According to r2SCAN+rVV10, a surface Ru atom (bonded to 2 H and 9 Ru, and to Mo of the adsorbate; 0.7 Å above the adsorbate-free surface's top heavy atom) beside reacted Mo(NMe2)4 (turned into C8H25MoN4 (with H from the slab, on Ru)) on 1 ML H(fcc)/Ru(0001) (adsorbed at an areal density of 0.99/nm²) (remark: other products may be lower) has a distance from Ru to its nearest bonded H neighbour of 1.81 Å, a longest Ru-H bond distance of 1.82 Å, a length of the shortest ruthenium–ruthenium bond of 2.70 Å, a max. Ru-Ru bond distance of 3.25 Å and a bond length between surface Ru and adsorbate Mo of 2.31 Å.